PBE0-D3(BJ)//ωB97X-D3(BJ) predicts that the gas-phase silylation Ru(EtCp)2 + SiH4 → Ru(EtCp)(SiH3) + EtCpH (EtCpH: 1-ethylcyclopentadiene) (remark: not checked against measurements) has a 298 K enthalpy of the transition structure for elementary step 1 of 2 on the singlet PES relative to infinitely separated reactants of 138.3 kJ/mol.
B3LYP-D4/C-PCM with 12 explicit outer waters gives aqueous C5H9NO2 (singlet, protonated at amine N; ligand, in any protonation state: L-prolinate) an avg. no. of H-bonds donated to outer H₂O of 1 and an average number of hydrogen bonds accepted from outer-sphere water molecules of 4.
scalar-relativistic MP2 predicts that an isolated pair of neutral Nb and I atoms (lowest electronic state found, relative to the separate atoms) (remark: not checked against measurements) has an interatomic potential energy U(r) at r = 2.4 Å of -3.208 eV.
harmonic transition-state theory on r2SCAN+rVV10//rev-vdW-DF2 gives CH3CH2CH2CH* → CH3CH2CH2C* + H* on the Al-terminated θ-CuAl2(001) surface (remark: the same calculation in rev-vdW-DF2 missed its lab check on barriers; the surface itself rearranges) a log10 k_fwd (s⁻¹) at 200 °C of -1.9, a log10 k_fwd (s⁻¹) at 300 °C of 0.8, a log10 k_fwd (s⁻¹) at 400 °C of 2.7 and a 300 °C reverse rate constant per site at unit coverages, log10(k/s⁻¹) of 4.6.